Computed values

1. Ni3GeTe2 (space group P6_3/mmc), freestanding sheet, 2 layers: rMS-RPBEl DOS within ~0.2 eV of E_F 0.532 states/eV per atom
2. FeAl6Si2 (space group P-62m), (10-10) surface, 5.8 Å film: HSE06 hybrid DFT DOS within ~0.2 eV of E_F 0.210 states/eV per atom, DOS spin polarization near E_F 39.36 %, maximum local spin moment 2.168 μB
3. RhSn2, (101) film, about 11 Å thick, with Ga for the outermost Sn: HSEsol DOS within ~0.2 eV of E_F 0.421 states/eV per atom
4. VW2 (space group I4/mmm): vdW-DF-cx DOS within ~0.2 eV of E_F 0.450 states/eV per atom, mean Fermi speed 6.896 10⁵ m/s
5. BaMgAuGa2 (space group Imm2), (100) surface, 11.1 Å film: MS-PBEl DOS within ~0.2 eV of E_F 0.660 states/eV per atom
6. Sc3Pt2Ag3 (space group P-62m), (10-10) surface, 18.8 Å film: HSE06 hybrid DFT DOS within ~0.2 eV of E_F 0.533 states/eV per atom
7. Ti6CoCu5 (space group Cmm2), (010) facet, 12.9 Å film: optPBE-vdW DOS within ~0.2 eV of E_F 0.730 states/eV per atom
8. BaPt2As2 (space group I4/mmm): HSE06 hybrid DFT DOS within ~0.2 eV of E_F 0.351 states/eV per atom
9. Sn3S3Se2Te (space group Cm), freestanding sheet, 1 layer: rVV10 DOS within ~0.2 eV of E_F 0.225 states/eV per atom
10. ZrCd (space group P4/nmm), (110) facet, 4.3 Å film: r2SCAN+rVV10 DOS within ~0.2 eV of E_F 1.084 states/eV per atom
11. MoPd2Ge3 (space group Pmc2_1), (110) facet, 10.0 Å film: DFT (PBEsol) DOS within ~0.2 eV of E_F 0.465 states/eV per atom
12. CuGa2Te4 (space group I-42m), (101) surface, 15.5 Å film: DFT (PBEsol) DOS within ~0.2 eV of E_F 0.500 states/eV per atom
13. Ti2CuH2 (space group I4/mmm): HSE06 hybrid DFT DOS within ~0.2 eV of E_F 0.286 states/eV per atom
14. ordered Hf0.5Zr0.5WC2 (space group C2/m), (010) facet, 7.9 Å film: r2SCAN meta-GGA DOS within ~0.2 eV of E_F 0.416 states/eV per atom
15. SrCaAuAl (space group Amm2), (110) facet, 6.2 Å film: HSE06 hybrid DFT DOS within ~0.2 eV of E_F 0.631 states/eV per atom
16. Sc5Co4Pd (space group P4/mmm), (110) facet, 4.3 Å film: EV93 DOS within ~0.2 eV of E_F 1.097 states/eV per atom
17. Au2AgZn (space group R-3m), (10-10) facet, 8.4 Å film: SG4 (remark: doubtful: the cells may differ in a second way, such as a distortion that only some of them made, so their differences needn't come from the stated change) DOS within ~0.2 eV of E_F 0.282 states/eV per atom
18. RuB (space group P63/mmc), (10-10) surface, 4.9 Å film: DFT (PBEsol) DOS within ~0.2 eV of E_F 0.603 states/eV per atom
19. Zr6FeCo5 (space group Cmmm), (010) facet, 20.0 Å film: HISS DOS within ~0.2 eV of E_F 0.376 states/eV per atom, DOS spin polarization near E_F 26.46 %, maximum local spin moment 2.226 μB
20. Mg4Pt2PdAu (space group R-3m): r2SCAN meta-GGA DOS within ~0.2 eV of E_F 0.345 states/eV per atom
21. ordered Hf0.4Zr0.6C (space group C2/m), (100) facet, 19.0 Å film: r2SCAN meta-GGA DOS within ~0.2 eV of E_F 0.291 states/eV per atom
22. RhPt5 (space group P4/mmm), (110) facet, 5.8 Å film: r2SCAN+SOC DOS within ~0.2 eV of E_F 1.532 states/eV per atom
23. TiNi3Zn2 (space group P-3m1), (10-10) surface, 3.5 Å film: HSE06 hybrid DFT DOS within ~0.2 eV of E_F 0.279 states/eV per atom
24. Ni4Cu3Zn (space group I4/mmm): HISS (remark: doubtful) DOS within ~0.2 eV of E_F 0.233 states/eV per atom
25. Y5PdCu4 (space group P4/mmm): HISS DOS within ~0.2 eV of E_F 0.490 states/eV per atom
26. WCr (space group Pm-3m), (110) surface, 6.4 Å film: r2SCAN meta-GGA DOS within ~0.2 eV of E_F 0.986 states/eV per atom
27. Mg2CuNiGe2, (010) film, about 12 Å thick ({001} on the underlying tetragonal axes): r2SCAN meta-GGA DOS within ~0.2 eV of E_F 0.532 states/eV per atom
28. KRh2As2 (space group I4/mmm), (101) facet, 11.4 Å film: MS0 DOS within ~0.2 eV of E_F 0.437 states/eV per atom
29. Zr8C3N2 (space group C2/m), (110) facet, 11.1 Å film: HISS DOS within ~0.2 eV of E_F 0.472 states/eV per atom
30. Mn2Ge (space group I4/mmm), (001) surface, 12.3 Å film: DFT-LDA DOS within ~0.2 eV of E_F 1.019 states/eV per atom, DOS spin polarization near E_F 15.26 %, maximum local spin moment 2.230 μB
31. V6Mo2Mn (space group C2/m), (001) facet, 6.3 Å film: DFT (PBEsol) DOS within ~0.2 eV of E_F 1.179 states/eV per atom
32. Cu2Al (space group Cmcm), (001) surface, 8.5 Å film: WC DOS within ~0.2 eV of E_F 0.368 states/eV per atom